{"formula": "bare W(110)", "case": "reaction [CH3O3S]* + HfCl4 → Cl* + [CH3O3S]HfCl3* at a full inhibitor layer of methanesulfonic acid (bound by MeSO3H → CH3SO3* + ½ H2; 6.1 per nm²), less one molecule per cell,, 1.48 nm² cell", "xc": "rev-vdW-DF2//r²SCAN+rVV10", "remark": "not checked against measurements; an unconfirmed saddle", "transition-state energy (relative to the separated reactants) [eV]": -0.29, "activation barrier (from the adsorbed state) [eV]": 0.79}
{"formula": "F/NH-terminated amorphous Si3N4 (4.3 F nm⁻², 4.3 NH nm⁻²)", "case": "reaction N-H* + HfCp(NMe2)3 → N-Hf(C5H5)(NMe2)2* + HNMe2 (HfCp(NMe2)3 = (cyclopentadienyl)tris(dimethylamido)hafnium), simulation cell cross-section 1.16 nm²", "xc": "HSE06-D3(BJ)//r²SCAN+rVV10", "remark": "r2SCAN+rVV10 missed its lab check on barriers; crowded by its periodic images; its edge-sharing tetrahedra may be unusually reactive; one patch of a glass that a learned potential made; other bonds change too; the slab has a lower form", "transition-state energy (relative to the separated reactants) [eV]": -0.58}
{"formula": "bare Co(0001) slab", "case": "reaction Ru(tmm)(CO)3 → C7H5O3Ru* + H* (by C-H scission; Ru(tmm)(CO)3 = tricarbonyl(trimethylenemethane)ruthenium) at a full inhibitor layer of 3-hexyne (bound by hexyne → C6H9* + ½ H2; 3.4 per nm²), simulation cell cross-section 1.47 nm²", "xc": "r²SCAN+rVV10", "remark": "not checked against measurements; the top may be a constrained point on the way into the layer", "transition-state energy (relative to the separated reactants) [eV]": 1.90, "shift of the transition-state energy by the inhibitor (inhibited less uninhibited surface, each at its best site) [eV]": 4.29}
{"formula": "bare Cu(111) slab", "case": "reaction RuO4 → RuO3* + O* at a full inhibitor layer of benzotriazole (bound by benzotriazole → C6H4N3* + ½ H2; 4.7 per nm²), simulation cell cross-section 1.48 nm²", "xc": "optB88-vdW//r²SCAN+rVV10", "remark": "not checked against measurements; the inhibitors move aside, over an unknown barrier; the top may be a constrained point on the way into the layer", "transition-state energy (relative to the separated reactants) [eV]": 0.83, "shift of the transition-state energy by the inhibitor (inhibited less uninhibited surface, each at its best site) [eV]": 2.73}
{"formula": "a-HfO2 with a surface OH coverage of 6.7 per nm²", "case": "reaction Ru(tmm)(CO)3 → Ru(tmm)(CO)2* + CO (Ru(tmm)(CO)3 = tricarbonyl(trimethylenemethane)ruthenium) at a full inhibitor layer of bis(dimethylamino)dimethylsilane (bound by SiMe2(NMe2)2 + H* → SiC4H12N* + C2H7N; 1.7 per nm²), simulation cell cross-section 1.19 nm²", "xc": "rev-vdW-DF2//r²SCAN+rVV10", "remark": "not checked against measurements; one patch of a glass that a learned potential made", "transition-state energy (relative to the separated reactants) [eV]": 1.72, "activation barrier (from the adsorbed state) [eV]": 2.12, "shift of the transition-state energy by the inhibitor (inhibited less uninhibited surface, each at its best site) [eV]": 0.83, "reaction energy (from the separated reactants to the adsorbed products) [eV]": 1.65, "reaction energy (from the separated reactants to the separated products) [eV]": 1.72}
{"formula": "a-SiO2 with a surface OH coverage of 4.1 per nm²", "case": "reaction [C2H3O2]* + HfCp(NMe2)3 → NMe2* + [C2H3O2]Hf(C5H5)(NMe2)2 (HfCp(NMe2)3 = (cyclopentadienyl)tris(dimethylamido)hafnium) at a full inhibitor layer of acetic acid (bound by AcOH + OH* → C2H3O2* + H2O; 3.4 per nm²), less one molecule per cell,, simulation cell cross-section 1.45 nm²", "xc": "optB88-vdW//r²SCAN+rVV10", "remark": "not checked against measurements; an unconfirmed saddle; one patch of a glass that a learned potential made; the slab has a lower form", "transition-state energy (relative to the separated reactants) [eV]": -0.07, "activation barrier (from the adsorbed state) [eV]": 1.14}
{"formula": "hydrogenated amorphous silicon carbide (SiC:H) with 42% H (modelled as Si40C44H60)", "case": "reaction Si-Si + H2 → Si-H + H-Si of one molecule with one Si-Si bond, mean over 3 typical bonds", "xc": "rev-vdW-DF2 on r²SCAN+rVV10 geometries", "remark": "barely checked against measurements; the glass is a bond-switching model; probably about 0.2 eV too low, to judge by coupled cluster on molecules; at some sites a higher saddle may lie on the way; at some sites the search may have missed a lower form", "transition-state energy (relative to the free gas and the empty glass) [eV]": 2.95}
{"formula": "a-TiO2 with a surface OH coverage of 4.1 per nm²", "case": "reaction Ru(tmm)(CO)3 → Ru(tmm)(CO)2* + CO (Ru(tmm)(CO)3 = tricarbonyl(trimethylenemethane)ruthenium) at a full inhibitor layer of bis(dimethylamino)dimethylsilane (bound by SiMe2(NMe2)2 + H* → SiC4H12N* + C2H7N; 2.0 per nm²), less one molecule per cell,, simulation cell cross-section 1.46 nm²", "xc": "rev-vdW-DF2//r²SCAN+rVV10", "remark": "not checked against measurements; one patch of a glass that a learned potential made", "transition-state energy (relative to the separated reactants) [eV]": 1.07, "activation barrier (from the adsorbed state) [eV]": 1.68, "shift of the transition-state energy by the inhibitor (inhibited less uninhibited surface, each at its best site) [eV]": 0.02, "reaction energy (from the separated reactants to the adsorbed products) [eV]": 0.78, "reaction energy (from the separated reactants to the separated products) [eV]": 0.78}
{"formula": "bare Ru(0001) slab", "case": "reaction [C4H9S]* + Hf(OiPr)4 → OiPr* + [C4H9S]Hf(OiPr)3 (Hf(OiPr)4 = tetraisopropoxohafnium) at a full inhibitor layer of butanethiol (bound by BuSH → C4H9S* + ½ H2; 5.7 per nm²), less one molecule per cell,, simulation cell cross-section 1.57 nm²", "xc": "r²SCAN+rVV10", "remark": "not checked against measurements; a structure isn't fully relaxed; from a constrained structure, not a true saddle", "transition-state energy (relative to the separated reactants) [eV]": 4.24, "activation barrier (from the adsorbed state) [eV]": 5.28}
{"formula": "amorphous SiOCN with 11% H (modelled as Si40O40N18C10H14)", "case": "reaction Si-O + HF → Si-F + H-O of one molecule with one Si-O bond, at one 1.65 Å bond picked for a low transition state, with the attacked Si bonded to 1 O, 2 N and 1 C, and the leaving O to 2 Si at an angle of 121° to the bond", "xc": "PBE0-D3(BJ) on r²SCAN+rVV10 geometries", "remark": "barely checked against measurements; the glass is a bond-switching model; probably about 0.2 eV too low, to judge by coupled cluster on molecules; the highest of 2 saddles", "transition-state energy (relative to the free gas and the empty glass) [eV]": 0.25, "activation barrier (from the molecule's lowest state beside the bond) [eV]": 0.82}
{"formula": "bare Mo(110) slab", "case": "reaction Mo(PhEt)2 → C16H19Mo* + H* (by C-H scission; Mo(PhEt)2 = bis(ethylbenzene)molybdenum) at a full inhibitor layer of butanal (bound by butanal → C4H7O* + ½ H2; 5.9 per nm²), simulation cell cross-section 1.54 nm²", "xc": "optB88-vdW//r²SCAN+rVV10", "remark": "not checked against measurements; an unconfirmed saddle", "transition-state energy (relative to the separated reactants) [eV]": 2.34, "activation barrier (from the adsorbed state) [eV]": 3.21, "shift of the transition-state energy by the inhibitor (inhibited less uninhibited surface, each at its best site) [eV]": 5.20}
{"formula": "bare (100) face of TiN", "case": "reaction [C2H5O]* + HfCl4 → Cl* + [C2H5O]HfCl3 at a full inhibitor layer of ethanol (bound by EtOH → C2H5O* + ½ H2; 6.7 per nm²), less one molecule per cell,, simulation cell cross-section 1.78 nm²", "xc": "rev-vdW-DF2//r²SCAN+rVV10", "remark": "not checked against measurements; from a constrained structure, not a true saddle; the constraint may raise the top; the products lie above the transition state", "transition-state energy (relative to the separated reactants) [eV]": 0.03}
{"formula": "amorphous Al2O3 with 7.2 OH per nm²", "case": "reaction O-H* + MoO2Cl2 → O-MoO2Cl* + HCl at a full inhibitor layer of butyl(dimethylamino)dimethylsilane (bound by SiMe2(nBu)(NMe2) + H* → SiC6H15* + C2H7N; 2.7 per nm²), less one molecule per cell,, 1.11 nm² cell", "xc": "HSE06-D3(BJ)//r²SCAN+rVV10", "remark": "not checked against measurements; one patch of a glass that a learned potential made; the reference layer relaxed to a lower form; the slab has a lower form", "transition-state energy (relative to the separated reactants) [eV]": -0.28, "activation barrier (from the adsorbed state) [eV]": 0.87, "reaction energy (from the separated reactants to the adsorbed products) [eV]": -0.82, "reaction energy (from the separated reactants to the separated products) [eV]": -0.58}
{"formula": "bare Pt(111)", "case": "reaction Hf(NMe2)4 → Hf(NMe2)3* + NMe2* (Hf(NMe2)4 = tetrakis(dimethylamido)hafnium) at a full inhibitor layer of butanethiol (bound by BuSH → C4H9S* + ½ H2; 5.4 per nm²), less one molecule per cell,, 1.67 nm² cell", "xc": "r²SCAN+rVV10", "remark": "not checked against measurements; a surface atom is drawn up, over an unknown barrier; an unconfirmed saddle; the inhibitors move aside, over an unknown barrier", "transition-state energy (relative to the separated reactants) [eV]": 1.81, "activation barrier (from the adsorbed state) [eV]": 2.56, "shift of the transition-state energy by the inhibitor (inhibited less uninhibited surface, each at its best site) [eV]": 5.19}
{"formula": "amorphous CaMgSi2O6", "case": "reaction Mg-O + H2O → Mg-OH + H-O of one molecule with one Mg-O bond, lowest found in a search over such bonds", "xc": "rev-vdW-DF2 on r²SCAN+rVV10 geometries", "remark": "barely checked against measurements; a learned potential made the glass; probably about 0.2 eV too low, to judge by coupled cluster on molecules; the search is unsure in glasses with a metal; the molecule may have easier ways to react; the attacked bond doesn't fully break; includes a lasting rearrangement of the glass", "transition-state energy (relative to the free gas and the empty glass) [eV]": -0.90}
{"formula": "Ta2O5 with an amorphous structure", "case": "reaction Ta-O + NH3 → Ta-NH2 + H-O of one molecule with one Ta-O bond, lowest among the bonds of this kind examined", "xc": "r²SCAN+rVV10", "remark": "barely checked against measurements; a learned potential made the glass; probably about 0.2 eV too low, to judge by coupled cluster on molecules; the search is unsure in glasses with a metal; the attacked bond doesn't fully break; includes a lasting rearrangement of the glass; a higher saddle may lie on the way", "transition-state energy (relative to the free gas and the empty glass) [eV]": -0.05}